formula & system & functional & remark & log10 of the uptake rate on Mo(110) over that on SiO2 (150 °C) & log10 of the uptake rate on Mo(110) over that on SiO2 (250 °C) & log10 of the uptake rate on Mo(110) over that on SiO2 (350 °C) \\
\hline
bare Mo(110) surface relative to amorphous SiO₂ with 4.1 OH nm⁻² & initial uptake of Mo(CO)6 after the inhibitor pyrrole (100 Pa; a full layer wherever it stays), precursor at 10 Pa & transition-state theory on r²SCAN+rVV10 (no better than guessing on published processes) & this method missed its lab check on sticking probabilities; first steps on ideal surfaces, not a film's selectivity; one patch of a glass that a learned potential made; the slab has a lower form; this approach missed its lab check on selectivity; uptake on Mo(110) may be too low; uptake on SiO2 is rough & -2.0 & -2.2 & -2.4 \\